Formula & Case & Theory & Remark & Result \\
\hline
graphite cut parallel to the (0001) plane & one impact of a neutral 14 eV Ar atom, polar angle of incidence 45°, impact parameters of 1.26 Å and 0.43 Å with respect to two first-layer C atoms, surface temperature 0 K, depth counted downward from the top host atom & r2SCAN molecular dynamics & one trajectory, not a mean & substrate kinetic energy Ek at 46.8 fs 3.29 eV; substrate kinetic energy Ek at 59.1 fs 3.35 eV; substrate kinetic energy Ek at 71.3 fs 3.63 eV; substrate kinetic energy Ek at 83.3 fs 3.66 eV; substrate kinetic energy Ek at 95.3 fs 3.82 eV; substrate kinetic energy Ek at 107.3 fs 2.94 eV \\
Ta(CH3O)5* + H* → Ta(CH3O)4* + CH3OH* on Si-terminated TaSi2(10-12) & - & harmonic transition-state theory on rev-vdW-DF2 & this method missed its lab check on barriers; the saddle is only one stage's, and another may be higher; DFT didn't follow the whole path & log10 of the forward rate constant in s⁻¹ at 200 °C, per site at unit coverages -4.1; log10 of the forward rate constant in s⁻¹ at 300 °C, per site at unit coverages -1.2; log10 of the forward rate constant in s⁻¹ at 400 °C, per site at unit coverages 0.9; log10 of the reverse rate constant in s⁻¹ at 300 °C, per site at unit coverages 0.2 \\